WMg₂AgO₆ (space group P2₁/c) | r²SCAN shifted to the HSE06 gap | refractive index n (λ = 589 nm) 1.26
Sn₄Co₂Y₃ (space group C2/m) | r2SCAN | Curie–Weiss θ -169 K
MgTi₂O₅(110) [Cmcm] on a Bi₁₂GeO₂₀(100) [I23] substrate | r²SCAN+rVV10 with HSE06 band edges | CBM of the film relative to the substrate 0.83 eV
Al₉Ir₂Ca (space group P6/mmm) | r2SCAN | main component Vzz of the EFG tensor at Ir -4.33 ×10²¹ V/m² | Ir quadrupolar asymmetry parameter ηQ 0.00
GaMnTa (space group Imma) | r²SCAN with spin–orbit coupling | magnetic anisotropy energy density 5.40 MJ/m³ | E_MCA 1.5 meV per magnetic atom
Ta₂AgO₆ (space group C2/m) | r²SCAN shifted to the HSE06 gap | α_dir(589 nm) 28 per μm
scandium orthoniobate (space group Pnc2), Sc on the Nb site, under the most favorable growth conditions for the defect | r²SCAN with HSE06 band edges | formation energy (EF = Eg/2) 0.97 eV
AuMnSrP (space group P4/nmm) | r²SCAN with spin–orbit coupling | magnetic anisotropy energy density 0.17 MJ/m³ | E_MCA 0.089 meV per magnetic atom
In₄AuCa₅ (space group P4/mmm) | r2SCAN | main component Vzz of the EFG tensor at Au -3.71 ×10²¹ V/m² | Au quadrupolar asymmetry parameter ηQ 0.00 | magnitude of the Au quadrupole coupling constant 49.1 MHz | highest zero-field quadrupole resonance frequency of the Au nuclei 24.5 MHz
Ca₄SbPO (space group I4mm) | r²SCAN with spin–orbit coupling | Sa (undoped, 600 K) -311 μV/K | undoped c-axis Seebeck coefficient at 600 K -464 μV/K
Li3PmBi2S6 (space group C2/m) | r2SCAN (remark: 4f levels left out) | theoretical electronic band gap Eg with SOC included 1.74 eV | theoretical lowest direct energy gap with spin–orbit effects 2.05 eV
GaIr₂Sr₂ (space group C2/c) | r2SCAN | magnitude of the Ir quadrupole coupling constant 493 MHz | highest zero-field quadrupole resonance frequency of the Ir nuclei 252 MHz
BaPdAs (space group P63/mmc) | r²SCAN+rVV10 | luminous transmittance T_lum for a 10 nm thin film 44 %
GaIr₂Mg₂ (space group Immm) | r2SCAN | main component Vzz of the EFG tensor at Ir -39.2 ×10²¹ V/m² | Ir quadrupolar asymmetry parameter ηQ 0.25
IrZnSrO₅ (space group C2/c) | r2SCAN | main component Vzz of the EFG tensor at Ir 12.7 ×10²¹ V/m² | Ir quadrupolar asymmetry parameter ηQ 0.28 | magnitude of the Ir quadrupole coupling constant 250 MHz | highest zero-field quadrupole resonance frequency of the Ir nuclei 127 MHz
GaPtScGe (space group C2/m) | r2SCAN | main component Vzz of the EFG tensor at Pt 9.73 ×10²¹ V/m² | Pt quadrupolar asymmetry parameter ηQ 0.36